First-principles data

With transition-state theory on HSE06//r²SCAN+rVV10 with r²SCAN+rVV10's prefactor, we obtain for Zn/m-HfO₂(1̄11) (single adatom, clean surface) (remark: the same calculation in r2SCAN+rVV10 missed its lab check on barriers; only a scale, as the barrier is under 3 kT) a hopping rate per path in the second easiest direction at 250 °C of 2.3e+12 s⁻¹ and a hopping rate per path in the second easiest direction at 400 °C of 3.9e+12 s⁻¹.